A free-standing 2D crystal of FeI2 (iron(II) iodide) (strained +1% along both in-plane axes) was studied in PBE (remark: not the ground state), where its WF equals 4.94 eV. trigonal Al3SbAs2 [P3m1] was studied in PBE, where its harmonic mean of the directional hole effective masses equals 0.219 m₀. orthorhombic TiSO5 [Pnma] (-1% [010] uniaxial strain) was studied in PBEsol, where its longest O bond length in the first coordination shell equals 1.785 Å and its mean lateral strain ε_lat equals 0.263 %. Within PBEsol, orthorhombic ordered W0.25Mo0.75N [Fmm2] (+1.6% [010] uniaxial strain) is found to have a lattice parameter a of 5.654 Å, a lattice parameter b of 5.784 Å, a lattice constant c of 9.837 Å, a crystallographic density Dx of 10.90 g/cc, a mean nearest-neighbour distance of 2.157 Å and a shortest Mo nearest-neighbour distance of 2.157 Å.